{"compound": "monoclinic Nb₅GaSn₂", "space_group": "C2/c", "system": "neutral V_Nb (15-fold site), 32-atom supercell", "method": "DFT (r2SCAN)", "density of states within about 0.4 eV of the Fermi energy [states/eV per atom]": 0.606}
{"compound": "Zr10NiSnSb4", "space_group": "C2", "system": "neutral Ni-on-Zr antisite (6-fold site), 32-atom cell", "method": "r²SCAN+rVV10", "density of states within about 0.4 eV of the Fermi energy [states/eV per atom]": 0.848}
{"compound": "hexagonal Mo₂CSi", "space_group": "P6̄m2", "system": "Nb_Mo, site fraction 1/18", "method": "DFT (r2SCAN)", "density of states within about 0.4 eV of the Fermi energy [states/eV per atom]": 0.493}
{"compound": "HfAuZn4", "space_group": "P6/mmm", "system": "neutral Zn-on-Hf antisite, 36-atom cell", "method": "HSEsol", "density of states within about 0.4 eV of the Fermi energy [states/eV per atom]": 0.270}
{"compound": "trigonal TaCo₂P₂", "space_group": "P3̄m1", "system": "Te_P, site fraction 1/12", "method": "DFT-PBEsol", "density of states within about 0.4 eV of the Fermi energy [states/eV per atom]": 0.616}
{"compound": "tetragonal Ag₃Al₅", "space_group": "P4mm", "system": "neutral V_Al (site 1 of 5), 32-atom supercell", "method": "DFT (r2SCAN)", "density of states within about 0.4 eV of the Fermi energy [states/eV per atom]": 0.278}
{"compound": "Y2Sc2CSb2", "space_group": "I4/mmm", "system": "neutral Sb-on-Y antisite, 35-atom cell", "method": "hybrid DFT (HSE06)", "density of states within about 0.4 eV of the Fermi energy [states/eV per atom]": 0.570}
{"compound": "monoclinic Zr₃N₂", "space_group": "C2/m", "system": "Hf_Zr (site 1 of 2), site fraction 1/21", "method": "HSE12", "density of states within about 0.4 eV of the Fermi energy [states/eV per atom]": 0.288}
{"compound": "rhombohedral Cu₁₇In₂", "space_group": "R3̄m", "system": "Ge_In, site fraction 1/4", "method": "DFT (r2SCAN)", "density of states within about 0.4 eV of the Fermi energy [states/eV per atom]": 0.325}
{"compound": "Sn5Ge6C", "space_group": "Cm", "system": "neutral C interstitial, 36-atom cell", "method": "optB88-vdW", "density of states within about 0.4 eV of the Fermi energy [states/eV per atom]": 0.122}
{"compound": "alpha′-Ag3In", "space_group": "Pm-3m", "method": "optB88-vdW", "density of states within about 0.4 eV of the Fermi energy [states/eV per atom]": 0.332}
{"compound": "orthorhombic Sr₂Ir₂CuSi₃", "space_group": "Amm2", "method": "DFT-PBEsol", "density of states within about 0.4 eV of the Fermi energy [states/eV per atom]": 0.424}